Relaxed structures from a DFT study of the ligand transfer F* + HBr → Br* + HF, which hands Br to a top Zr atom (originally bonded to 5 F and 3 O) on fluorinated monoclinic ZrO2(-111), with 18.0 F per nm²

They can include metastable forms and reference structures, such as a clean host or a free molecule. Learned potentials proposed many of the starting structures, and made any amorphous part.

A slab (BrF48HO48Zr36), relaxed in r2SCAN+rVV10 with the first 48 atoms held:
134
Lattice="11.9703 0 0 -4.9808 11.1149 0 0 0 25" pbc="T T F"
F 9.416 1.998 6.005
F 3.769 5.708 6.004
F -1.879 9.416 6
F 6.556 1.361 6.582
F 0.907 5.067 6.582
F 7.224 8.771 6.582
F 2.499 2.951 6.812
F 8.819 6.657 6.812
F 3.168 10.36 6.813
F -0.054 2.424 6.918
F 6.268 6.127 6.92
F 0.618 9.832 6.919
F 1.662 0.015 7.116
F 7.983 3.722 7.116
F 2.332 7.427 7.116
F 10.669 0.321 7.457
F 5.018 4.027 7.457
F -0.633 7.733 7.457
Zr 9.733 2.516 7.792
Zr 4.082 6.221 7.793
Zr -1.568 9.925 7.79
O 4.276 0.652 7.855
O -1.375 4.358 7.854
O 4.945 8.062 7.856
Zr 6.382 0.217 8.083
Zr 0.73 3.923 8.081
Zr 7.05 7.628 8.082
Zr 3.832 2.529 8.253
Zr -1.818 6.235 8.253
Zr 4.502 9.94 8.254
F 8.421 0.907 8.529
F 2.77 4.612 8.528
F -2.88 8.319 8.529
Zr 0.496 0.382 8.725
Zr 6.815 4.087 8.724
Zr 1.165 7.793 8.724
F 1.828 2.098 8.913
F 8.149 5.802 8.914
F 2.499 9.507 8.915
O 5.924 2.207 8.965
O 0.273 5.912 8.964
O 6.593 9.617 8.966
O -0.662 2.122 9.224
O 5.658 5.827 9.225
O 0.008 9.533 9.225
O 8.57 3.279 9.473
O 2.92 6.984 9.473
O -2.73 10.69 9.473
O 3.86 2.966 10.195
O -1.798 6.677 10.209
O 4.523 10.372 10.213
O 6.671 0.243 10.533
O 1.002 3.948 10.51
O 7.331 7.673 10.546
O 0.226 0.287 10.845
O 6.548 3.994 10.841
O 0.888 7.698 10.842
Zr 5.57 2.016 11.124
Zr -0.101 5.731 11.153
Zr 6.196 9.446 11.171
O 4.251 0.466 11.286
Zr -0.277 2.366 11.325
O -1.403 4.17 11.309
Zr 6.042 6.084 11.337
O 4.908 7.87 11.304
Zr 0.397 9.776 11.332
O 9.728 1.74 11.548
Zr 8.611 3.541 11.53
Zr 2.952 7.231 11.547
Zr -2.683 10.962 11.515
O 4.087 5.433 11.578
O -1.579 9.153 11.564
Zr 2.778 3.877 11.742
Zr 8.459 0.168 11.79
Zr -2.854 7.58 11.771
O 1.797 1.904 12.017
O 8.103 5.622 12.024
O 2.457 9.298 12.035
O 7.332 1.959 12.388
O 1.674 5.65 12.353
O -3.974 9.384 12.408
O 4.486 2.901 12.683
O -1.198 6.615 12.736
O 5.141 10.325 12.752
O -0.205 2.664 13.373
O 6.098 6.425 13.4
O 0.429 10.085 13.377
O 2.617 0.069 13.644
O 8.919 3.758 13.631
O 3.285 7.425 13.673
O 2.437 3.689 13.889
F 6.478 3.858 13.929
F 0.829 7.525 13.926
O 3.022 11.102 13.918
O -3.251 7.41 13.959
F 0.144 0.109 14.137
Zr 1.506 1.841 14.131
Zr 7.836 5.545 14.118
Zr 2.167 9.221 14.12
F 5.608 1.275 14.38
F -0.03 4.978 14.359
F 6.279 8.796 14.536
Zr 4.521 3.35 14.625
Zr -3.615 9.451 14.609
O 9.737 1.635 14.732
Zr 7.665 2.046 14.685
Zr -1.098 7.081 14.735
Zr 2.016 5.681 14.784
O -1.571 8.995 14.832
Zr 5.08 10.809 14.813
O 4.145 5.235 14.967
Zr -1.379 3.428 15.076
Zr 4.938 7.109 15.127
Zr -0.723 10.82 15.084
F -2.292 5.469 15.289
F 3.327 1.842 15.405
F 3.946 9.149 15.361
F 0.356 2.234 15.743
F 0.93 9.483 15.718
F 6.729 5.929 15.761
F 8.44 3.467 15.949
F 5.932 2.922 16.028
F 0.39 6.596 16.033
F 2.867 7.065 16.041
F -2.862 10.843 15.953
F 1.927 4.473 16.262
F 8.093 8.476 16.343
F 6.205 10.615 16.358
F -1.904 7.353 16.845
H -2.779 7.837 16.817
F 4.611 0.173 16.878
Br 7.954 0.533 16.856
F -1.09 3.881 16.886
F 5.295 7.605 16.913

A slab (BrF48HO48Zr36), relaxed in r2SCAN+rVV10 with the first 48 atoms held:
134
Lattice="11.9703 0 0 -4.9808 11.1149 0 0 0 25" pbc="T T F"
F 9.416 1.998 6.005
F 3.769 5.708 6.004
F -1.879 9.416 6
F 6.556 1.361 6.582
F 0.907 5.067 6.582
F 7.224 8.771 6.582
F 2.499 2.951 6.812
F 8.819 6.657 6.812
F 3.168 10.36 6.813
F -0.054 2.424 6.918
F 6.268 6.127 6.92
F 0.618 9.832 6.919
F 1.662 0.015 7.116
F 7.983 3.722 7.116
F 2.332 7.427 7.116
F 10.669 0.321 7.457
F 5.018 4.027 7.457
F -0.633 7.733 7.457
Zr 9.733 2.516 7.792
Zr 4.082 6.221 7.793
Zr -1.568 9.925 7.79
O 4.276 0.652 7.855
O -1.375 4.358 7.854
O 4.945 8.062 7.856
Zr 6.382 0.217 8.083
Zr 0.73 3.923 8.081
Zr 7.05 7.628 8.082
Zr 3.832 2.529 8.253
Zr -1.818 6.235 8.253
Zr 4.502 9.94 8.254
F 8.421 0.907 8.529
F 2.77 4.612 8.528
F -2.88 8.319 8.529
Zr 0.496 0.382 8.725
Zr 6.815 4.087 8.724
Zr 1.165 7.793 8.724
F 1.828 2.098 8.913
F 8.149 5.802 8.914
F 2.499 9.507 8.915
O 5.924 2.207 8.965
O 0.273 5.912 8.964
O 6.593 9.617 8.966
O -0.662 2.122 9.224
O 5.658 5.827 9.225
O 0.008 9.533 9.225
O 8.57 3.279 9.473
O 2.92 6.984 9.473
O -2.73 10.69 9.473
O 3.852 2.962 10.197
O -1.799 6.673 10.196
O 4.522 10.373 10.209
O 6.663 0.243 10.525
O 1.003 3.943 10.507
O 7.322 7.657 10.516
O 0.223 0.288 10.842
O 6.545 3.99 10.84
O 0.893 7.701 10.839
Zr 5.556 2.02 11.129
Zr -0.092 5.724 11.122
Zr 6.223 9.433 11.14
O 4.252 0.463 11.309
Zr -0.284 2.363 11.335
O -1.402 4.167 11.299
Zr 6.036 6.068 11.335
O 4.921 7.872 11.322
Zr 0.389 9.774 11.339
Zr 8.609 3.543 11.539
Zr 2.954 7.241 11.542
Zr -2.692 10.951 11.543
O 9.721 1.736 11.567
O 4.07 5.44 11.556
O -1.576 9.148 11.568
Zr 2.77 3.884 11.745
Zr -2.878 7.588 11.744
Zr 8.429 0.172 11.771
O 1.78 1.909 12.032
O 8.095 5.615 12.028
O 2.456 9.312 12.038
O 7.324 1.956 12.384
O 1.664 5.661 12.358
O -3.975 9.371 12.371
O 4.476 2.941 12.676
O -1.174 6.632 12.676
O 5.144 10.342 12.72
O -0.247 2.645 13.399
O 6.058 6.312 13.404
O 0.429 10.046 13.402
O 8.984 3.798 13.65
O 2.658 0.083 13.663
O 3.316 7.455 13.656
O 2.4 3.703 13.899
O -3.245 7.392 13.891
O 3.069 11.093 13.929
F 0.173 0.122 13.954
F 6.498 3.805 13.969
F 0.84 7.513 13.963
Zr 1.51 1.829 14.138
Zr 7.829 5.527 14.142
Zr 2.18 9.219 14.142
F 6.25 8.667 14.347
F 5.539 1.299 14.352
F -0.097 4.989 14.36
Zr 4.485 3.373 14.629
Zr -1.158 7.063 14.622
Zr 7.601 1.986 14.746
Zr 5.185 10.775 14.679
Zr 1.95 5.692 14.795
Zr -3.677 9.385 14.777
O 9.7 1.551 14.957
O 4.05 5.252 15.031
O -1.566 8.951 14.974
Zr -1.414 3.392 15.096
Zr 4.912 7.09 15.093
Zr -0.732 10.803 15.108
F 3.288 1.881 15.429
F -2.352 5.572 15.43
F 3.999 9.223 15.367
F 0.33 2.16 15.752
F 6.669 5.894 15.757
F 1.026 9.596 15.759
F 8.396 3.447 15.96
F 2.741 7.173 15.98
F 6.654 10.295 16.022
F -2.84 10.838 15.989
F 5.796 2.989 16.078
F 0.187 6.652 16.064
F 7.342 0.884 16.271
F 1.775 4.527 16.286
F 8.183 8.203 16.271
F 4.585 0.211 16.891
F -1.093 3.881 16.891
F 5.258 7.636 16.877
Br 4.456 11.066 17.95
H 5.606 10.311 18.318

A slab (BrF47O48Zr36), relaxed in r2SCAN+rVV10 with the first 48 atoms held:
132
Lattice="11.9703 0 0 -4.9808 11.1149 0 0 0 25" pbc="T T F"
F 9.416 1.998 6.005
F 3.769 5.708 6.004
F -1.879 9.416 6
F 6.556 1.361 6.582
F 0.907 5.067 6.582
F 7.224 8.771 6.582
F 2.499 2.951 6.812
F 8.819 6.657 6.812
F 3.168 10.36 6.813
F -0.054 2.424 6.918
F 6.268 6.127 6.92
F 0.618 9.832 6.919
F 1.662 0.015 7.116
F 7.983 3.722 7.116
F 2.332 7.427 7.116
F 10.669 0.321 7.457
F 5.018 4.027 7.457
F -0.633 7.733 7.457
Zr 9.733 2.516 7.792
Zr 4.082 6.221 7.793
Zr -1.568 9.925 7.79
O 4.276 0.652 7.855
O -1.375 4.358 7.854
O 4.945 8.062 7.856
Zr 6.382 0.217 8.083
Zr 0.73 3.923 8.081
Zr 7.05 7.628 8.082
Zr 3.832 2.529 8.253
Zr -1.818 6.235 8.253
Zr 4.502 9.94 8.254
F 8.421 0.907 8.529
F 2.77 4.612 8.528
F -2.88 8.319 8.529
Zr 0.496 0.382 8.725
Zr 6.815 4.087 8.724
Zr 1.165 7.793 8.724
F 1.828 2.098 8.913
F 8.149 5.802 8.914
F 2.499 9.507 8.915
O 5.924 2.207 8.965
O 0.273 5.912 8.964
O 6.593 9.617 8.966
O -0.662 2.122 9.224
O 5.658 5.827 9.225
O 0.008 9.533 9.225
O 8.57 3.279 9.473
O 2.92 6.984 9.473
O -2.73 10.69 9.473
O 3.858 2.957 10.202
O -1.8 6.676 10.194
O 4.52 10.375 10.212
O 6.671 0.247 10.538
O 1.007 3.941 10.506
O 7.314 7.665 10.517
O 0.22 0.291 10.843
O 6.547 3.989 10.841
O 0.892 7.696 10.838
Zr 5.564 2.016 11.128
Zr -0.096 5.725 11.124
Zr 6.209 9.441 11.158
O 4.257 0.461 11.306
Zr -0.277 2.363 11.334
O -1.402 4.171 11.299
Zr 6.034 6.073 11.331
O 4.912 7.869 11.321
Zr 0.391 9.772 11.335
Zr 8.614 3.551 11.532
Zr 2.953 7.229 11.543
Zr -2.694 10.952 11.54
O 9.727 1.744 11.559
O 4.074 5.427 11.562
O -1.579 9.15 11.558
Zr -2.883 7.6 11.742
Zr 8.446 0.173 11.782
Zr 2.771 3.87 11.751
O 1.796 1.899 12.029
O 8.093 5.63 12.016
O 2.451 9.299 12.043
O 7.342 1.968 12.401
O 1.664 5.643 12.357
O -3.984 9.383 12.374
O 4.496 2.916 12.694
O -1.185 6.639 12.677
O 5.12 10.328 12.743
O -0.186 2.696 13.379
O 6.064 6.343 13.402
O 0.4 10.014 13.396
O 8.96 3.824 13.644
O 2.661 0.082 13.655
O 3.294 7.408 13.659
O 2.435 3.687 13.902
O -3.25 7.419 13.897
O 3.016 11.091 13.922
F 0.151 0.118 14.013
F 6.508 3.828 13.957
F 0.84 7.494 13.95
Zr 1.517 1.82 14.148
Zr 7.833 5.562 14.128
Zr 2.17 9.198 14.134
F -0.09 5.013 14.342
F 5.613 1.247 14.373
F 6.245 8.695 14.398
Zr 4.533 3.346 14.634
Zr -1.153 7.091 14.624
O 9.748 1.624 14.686
Zr 7.665 2.016 14.7
Zr 5.113 10.803 14.736
Zr 1.972 5.673 14.771
Zr -3.717 9.408 14.8
O 4.085 5.215 15.039
O -1.615 8.963 15.022
Zr -1.382 3.434 15.072
Zr 4.912 7.079 15.106
Zr -0.74 10.789 15.084
F 3.985 9.15 15.333
F 3.328 1.867 15.425
F -2.34 5.588 15.416
F 0.311 2.165 15.741
F 0.973 9.526 15.737
F 6.684 5.885 15.756
F 5.955 2.874 16.033
F 8.477 3.432 15.953
F 2.748 7.117 15.993
F -2.913 10.898 15.97
F 0.171 6.663 16.063
F 6.476 10.382 16.129
F 1.76 4.512 16.261
F 8.102 8.257 16.299
F 4.608 0.206 16.862
Br 8.081 0.506 16.871
F -1.075 3.883 16.878
F 5.24 7.583 16.896
